Within rev-vdW-DF2//r2SCAN+rVV10, HfCl4 adsorbed on a full inhibitor layer of benzoic acid (bound by PhCOOH + OH* → C7H5O2* + H2O; 5.0 per nm²) on a-HfO2 with an OH site density of 6.7 sites/nm² (simulation cell cross-section 1.19 nm²) (remark: not checked against measurements; one patch of a glass that a learned potential made) is found to have a molecular E_ads, negative for exothermic adsorption of -0.38 eV.